Q: What does r2SCAN+SOC give for a neutral vacancy on the Os sublattice (VOs) in OsPt4 (R-3m, no. 166) (in the platinum-rich limit, using a cell of 35 atoms) (remark: doubtful: it includes the strain energy of another functional's geometry)?
A: The formation energy E_f is 1.13 eV.

Q: What does PET-OMat-S+D3(BJ) (machine-learned potential) give for a neutral vacancy on the Mg sublattice (VMg) in MgCdZnO3 (P3m1, no. 156) (vs. pure elements, 24 atoms/cell)?
A: The formation energy E_f is 8.46 eV.

Task: estimate the rSCAN result for the neutral O interstitial (O_{i}) in InGaPSb (P3m1, no. 156) (vs. pure elements, 36 atoms/cell) (remark: doubtful: it includes the strain energy of another functional's geometry).
Answer: formation energy E_f -2.68 eV

Q: What does PBE give for a neutral vacancy on the S sublattice (VS) in SrCaSTe (R3m, no. 160) (vs. pure elements, 28 atoms/cell)?
A: The formation energy E_f is 4.67 eV.

Task: estimate the PBE result for a neutral Al-on-Ga antisite defect (AlGa) (site 1 of 3) in ordered Ga1.5Al0.5O3 (Cm, no. 8) (vs. pure elements, 30 atoms/cell).
Answer: formation energy E_f -2.98 eV

Task: estimate the PBE result for a neutral native Ba interstitial (Ba_{i}) in ThCr2Si2-type BaRu2As2 (vs. pure elements, 25 atoms/cell).
Answer: formation energy E_f 3.95 eV

Task: estimate the r²SCAN result for the neutral H interstitial (H_{i}) in GeSi3C3Sn (R3m, no. 160) (vs. pure elements, 32 atoms/cell).
Answer: formation energy E_f 0.72 eV

Task: estimate the r²SCAN result for a neutral In vacancy in a sheet of GeIn2Te4 (28-atom cell, from the pure elements).
Answer: formation energy E_f 2.36 eV

Q: What does AM05 give for a neutral Zr vacancy in Hf3Zr2N5 (R-3m) (30-atom cell, from the pure elements) (remark: doubtful: it includes the strain energy of another functional's geometry)?
A: The formation energy E_f is 3.44 eV.

Task: estimate the PET-OMat-S+D3(BJ) (machine-learned potential) result for a neutral vacancy on the S sublattice (VS) (site 4 of 6) in WMo3S6Se2 (P3m1, no. 156) (vs. pure elements, 36 atoms/cell).
Answer: formation energy E_f 3.44 eV

Task: estimate the LDA result for a neutral vacancy on the Ge sublattice (VGe) in Ge2As2Te5 (P-3m1, no. 164) (vs. pure elements, 36 atoms/cell) (remark: doubtful: it includes the strain energy of another functional's geometry).
Answer: formation energy E_f 0.79 eV

Q: What does r²SCAN give for a neutral Ni vacancy in pyrite-type NiAs2 (Pa-3) (24-atom cell, As-rich) (remark: doubtful: it includes the strain energy of another functional's geometry)?
A: The formation energy E_f is 2.48 eV.

Q: What does PET-OMAD-S (machine-learned potential) give for a neutral Pb vacancy in beta-LiPb (Pm-3m) (32-atom cell, Pb-rich)?
A: The formation energy E_f is 0.65 eV.

Q: What does PET-MAD-S 1.6 (machine-learned potential) give for a neutral P vacancy in SrSnP (P4/nmm) (24-atom cell, from the pure elements)?
A: The formation energy E_f is 1.33 eV.

Q: What does PET-OMAD-S (machine-learned potential) give for a neutral vacancy on the Pt sublattice (VPt) (next to 2 Ge and 4 Si) in ordered PtGe0.5Si0.5 (Pmma, no. 51) (vs. pure elements, 32 atoms/cell)?
A: The formation energy E_f is 2.01 eV.

Task: estimate the r²SCAN result for a neutral vacancy on the Ti sublattice (VTi) in ordered Zr0.75Ti0.25C (Pm-3m, no. 221) (vs. pure elements, 32 atoms/cell).
Answer: formation energy E_f 8.25 eV

Q: What does PBE+D3(BJ) give for a neutral vacancy on the Pt sublattice (VPt) (site 1 of 5) in ordered PtS0.8Se1.2 (P1, no. 1) (vs. pure elements, 30 atoms/cell)?
A: The formation energy E_f is 3.01 eV.

Task: estimate the LDA result for a neutral In-on-Sb antisite defect (InSb) (next to 3 Al and 1 In) in In2GaAl2Sb5 (Cm, no. 8) (vs. pure elements, 30 atoms/cell) (remark: doubtful: it includes the strain energy of another functional's geometry).
Answer: formation energy E_f 1.74 eV

Q: What does r²SCAN give for a neutral vacancy on the Ta sublattice (VTa) in BaTaO3 (Pm-3m, no. 221) (vs. pure elements, 35 atoms/cell) (remark: doubtful: it includes the strain energy of another functional's geometry)?
A: The formation energy E_f is 0.31 eV.

Q: What does PBEsol give for a neutral vacancy on the Si sublattice (VSi) (site 2 of 5) in SnSi5 (P-3m1, no. 164) (in the silicon-rich limit, using a cell of 36 atoms)?
A: The formation energy E_f is 1.21 eV.

Task: estimate the BLYP result for a neutral Pd-on-W antisite defect (PdW) in WPtPd (Imm2, no. 44) (-1.2% biaxial epitaxial strain on (001) (ordered-phase indexing), 27-atom simulation cell, elemental phases as reference) (remark: doubtful: it includes the strain energy of another functional's geometry).
Answer: formation energy E_f 0.54 eV

Task: estimate the vdW-DF-C09 result for a neutral vacancy on the Ge sublattice (VGe) (site 4 of 4) in GeSi2 (Cm, no. 8) (in the germanium-rich limit, using a cell of 36 atoms) (remark: doubtful: it includes the strain energy of another functional's geometry).
Answer: formation energy E_f 3.12 eV

Q: What does LDA give for a neutral vacancy on the In sublattice (VIn) (site 1 of 2) in InAl2Sb3 (P1, no. 1) (vs. pure elements, 24 atoms/cell) (remark: doubtful: it includes the strain energy of another functional's geometry)?
A: The formation energy E_f is 2.64 eV.

Q: What does PBEsol give for a neutral Sb-on-As antisite (site 1 of 2) in In4PAs2Sb (P3m1) (32-atom cell, from the pure elements)?
A: The formation energy E_f is 0.40 eV.